Calculated properties

ZrTiTe4 in P2/m was studied in DFT (r2SCAN), where its enthalpy of formation equals -0.9 eV atom⁻¹.
CaU2O6 in Immm was studied in DFT (r2SCAN), where its enthalpy of formation equals -3.6 eV atom⁻¹.
InSc2KS4 in R-3m, No. 166 was studied in r²SCAN+rVV10, where its enthalpy of formation equals -1.8 eV atom⁻¹.
Hf2Li5B2 in P-6m2, No. 187 was studied in DFT (PBE), where its enthalpy of formation equals -0.3 eV atom⁻¹.
Rb2Li3Mn3O8 in C222 was studied in r²SCAN+U, where its enthalpy of formation equals -1.7 eV atom⁻¹.
Within DFT (r2SCAN), TiAuSn in F-43m is found to have an enthalpy of formation of -0.3 eV atom⁻¹.
Within r²SCAN+rVV10, PbCa4O5 in C2/m, No. 12 is found to have an enthalpy of formation of -2.8 eV atom⁻¹.
Within r²SCANh, Al2BeS4 in Pnma, No. 62 is found to have an enthalpy of formation of -1.3 eV atom⁻¹.
Within r²SCAN+rVV10, TaTlCs2S4 in Aem2, No. 39 is found to have an enthalpy of formation of -1.3 eV atom⁻¹.
Li2Ge2O5 in Ccc2, No. 37 was studied in DFT (r2SCAN), where its enthalpy of formation equals -2.0 eV atom⁻¹.
SiBr2F2 in Fdd2, No. 43 was studied in rev-vdW-DF2, where its enthalpy of formation equals -1.9 eV atom⁻¹.
Within DFT (r2SCAN), Ga2Fe2GeN5 in P1, No. 1 is found to have an enthalpy of formation of -0.3 eV atom⁻¹.